We ran G0W0 from r2SCAN on Na2MgSnTe4 in I-42m and found that its calculated G₀W₀ quasiparticle gap to which the spectrum is aligned is 1.67 eV and its quasi-particle gap from single-shot GW is 1.67 eV.
When sodium tin sulfide (Na2SnS3) in Cmc2_1, No. 36 is calculated with phonons at Γ and the response to a field (r2SCAN), the static permittivity entered in the AMSET transport calculation is 7.3 and the effective polar-optical-phonon (POP) energy is 33 meV.
We ran r2SCAN+U on strontium titanium ruthenium oxide (Sr3TiRuO7) in I4mm, No. 107 and found that its bulk modulus B_0 is 158 GPa.
We ran hybrid DFT (HSE06) on La3CuSiSe7 in P6_3, No. 173 and found that its calculated lowest direct bandgap is 2.49 eV.
We ran DFT (r2SCAN) on Zr3PbO in Cmcm and found that its magnetic moment is 0.00 μ_B/atom.
We ran DFT (r2SCAN) on bismuth magnesium fluoride (BiMgF6) in R-3, No. 148 and found that its shear elastic modulus is 24 GPa and its Young's modulus (Y) is 52 GPa.
We ran r2SCAN+rVV10 on the (110) surface of chalcopyrite CdSiAs2 in I-42d and found that its surface energy per unit area is 0.76 J m-2.
When barium mercury sulfide (BaHgS2) in Pmc2_1, No. 26 is calculated with r2SCANh, the magnetic moment is 0.00 μ_B/atom.